Task: estimate the AMSET without the carriers' screening of phonons (r2SCAN's bands fitted to HSE06's, with spin-orbit coupling) result for Ba3AsP2 in P-62m.
Answer: share of polar phonons in the pure crystal's scattering of electrons at 600 K 95 %, ratio of the best axis's peak power factor with electrons at 600 K by AMSET to the worst axis's at that doping 64.4, peak power factor with electrons at 600 K by AMSET along the best axis 25.3 μW/(cm K²), conductivity with 10¹⁹ electrons per cm³ at 600 K by AMSET 28 S/cm and mobility with 10¹⁹ electrons per cm³ at 600 K by AMSET 17 cm²/(V s)

Task: estimate the AMSET without the carriers' screening of phonons (r2SCAN's bands fitted to HSE06's, with spin-orbit coupling) result for orthorhombic ZnK2O2 in Ibam, #72.
Answer: share of polar phonons in the pure crystal's scattering of electrons at 600 K 99 %, ratio of the best axis's peak power factor with electrons at 600 K by AMSET to the worst axis's at that doping 1.3, peak power factor with electrons at 600 K by AMSET along the best axis 1.5 μW/(cm K²), conductivity with 10¹⁹ electrons per cm³ at 600 K by AMSET 13 S/cm and mobility with 10¹⁹ electrons per cm³ at 600 K by AMSET 8 cm²/(V s)